Q: What does r2SCAN give for the Sc-Au-Zn compound Sc4Au5Zn [P4/mmm, No. 123]?
A: The formation energy per atom is -0.8 eV/atom.

Q: What does r2SCAN give for Ho2HfS5 (holmium hafnium sulfide) [Pnma, No. 62]?
A: The formation energy per atom is -2.2 eV/atom.

Q: What does r2SCAN give for the Hf-Pd-Ga compound HfPdGa2 [Cmcm, No. 63]?
A: The formation energy per atom is -0.6 eV/atom.

Task: estimate the r2SCAN result for the Mg-Ni-Sn compound Mg2Ni3Sn [R-3m, No. 166].
Answer: formation energy per atom -0.2 eV/atom

Q: What does r2SCAN give for the Sc-Ir-Pt-Al compound ScIrPtAl [F-43m, No. 216]?
A: The formation energy per atom is -1.1 eV/atom.

Task: estimate the r2SCAN result for the Sr-La-Mg compound SrLa14Mg [P4/mmm, No. 123].
Answer: formation energy per atom 0.0 eV/atom

Task: estimate the r2SCAN result for the La-Co-Ni compound La2CoNi2 [Immm, No. 71].
Answer: formation energy per atom -0.2 eV/atom

Q: What does r2SCAN give for BiScMoO6 (bismuth scandium molybdenum oxide) [P-31c, No. 163]?
A: The formation energy per atom is -2.4 eV/atom.

Q: What does r2SCAN give for NaEuP3O9 [P-1, No. 2]?
A: The formation energy per atom is -2.6 eV/atom.

Task: estimate the r2SCAN result for SrZr3N4 [P63/mmc].
Answer: formation energy per atom -1.8 eV/atom

Task: estimate the r²SCAN+U result for CsNp2F7 (cesium neptunium fluoride) [Amm2, No. 38].
Answer: formation energy per atom -3.9 eV/atom

Q: What does r2SCAN give for TlCu3S2 (thallium copper sulfide) [C2/m, No. 12]?
A: The formation energy per atom is -0.3 eV/atom.
In experiments on it, the formation enthalpy is -145.8 kJ/mol (298 K, EMF).

Task: estimate the r2SCAN result for Ba2AlGe3 (barium aluminum germanide) [Fmmm, No. 69].
Answer: formation energy per atom -0.5 eV/atom

Q: What does r²SCAN+rVV10 give for BaMgP [P4/nmm]?
A: The formation energy per atom is -0.9 eV/atom.

Q: What does r2SCAN give for Zr3Rh2PdIn2Al [Amm2, No. 38]?
A: The formation energy per atom is -0.8 eV/atom.

Task: estimate the r²SCAN+rVV10 result for PdVTe2 [Pmna].
Answer: formation energy per atom -0.4 eV/atom

Q: What does r2SCAN give for K2ZrNb6Cl18 [R-3]?
A: The formation energy per atom is -1.7 eV/atom.

Q: What does r2SCAN give for Ba4MgAu [P21/m]?
A: The formation energy per atom is -0.3 eV/atom.

Q: What does r2SCAN give for La3Ni4Si2 [C2/m]?
A: The formation energy per atom is -0.6 eV/atom.

Q: What does r2SCAN give for the Mn-Au-Al compound MnAu3Al [Cmcm, No. 63]?
A: The formation energy per atom is -0.3 eV/atom.

Q: What does r2SCAN give for NbFeIrZn [F-43m]?
A: The formation energy per atom is -0.3 eV/atom.

Q: What does r2SCAN give for Eu5Sn3H [I4/mcm]?
A: The formation energy per atom is -0.8 eV/atom.

Task: estimate the r2SCAN result for SrLaGa [Pnma].
Answer: formation energy per atom -0.5 eV/atom

Q: What does r²SCAN+U give for CsBa2MoF8 (cesium barium molybdenum fluoride) [P2/m, No. 10]?
A: The formation energy per atom is -3.5 eV/atom.

Q: What does r²SCAN+U+rVV10 give for RbCrVI6 (rubidium chromium vanadium iodide) [P312, No. 149]?
A: The formation energy per atom is -0.8 eV/atom.

Task: estimate the r2SCAN result for Ni3RuPt [P-1].
Answer: formation energy per atom 0.0 eV/atom

Q: What does r2SCAN give for the Zr-Ru-Rh compound Zr4Ru3Rh [Pmmm, No. 47]?
A: The formation energy per atom is -0.7 eV/atom.

Task: estimate the r2SCAN result for Ba2BiIrO6 [Fm-3m].
Answer: formation energy per atom -1.9 eV/atom

Q: What does r2SCAN give for bcc mercury?
A: The formation energy per atom is 0.0 eV/atom.

Task: estimate the r2SCAN result for Na2BiCuF8 (sodium bismuth copper fluoride) [P-1, No. 2].
Answer: formation energy per atom -2.4 eV/atom

Task: estimate the r²SCAN+rVV10 result for Cs2PtTe2 (cesium platinum telluride) [Immm, No. 71].
Answer: formation energy per atom -1.0 eV/atom

Task: estimate the r²SCAN+rVV10 result for Bi4As3Te [Pm, No. 6].
Answer: formation energy per atom 0.0 eV/atom